r2SCAN+rVV10 gives Y6SiAs2Te3 (C2/m, No. 12) an Im ε_inter at ħω = 0.5 eV of 1.4, an Im ε_inter at ħω = 0.75 eV of 0.62, an Im ε_inter at ħω = 1 eV of 0.68, an Im ε_inter at ħω = 1.25 eV of 2.8, an Im ε_inter at ħω = 1.5 eV of 4.9 and an Im ε_inter at ħω = 2 eV of 6.8.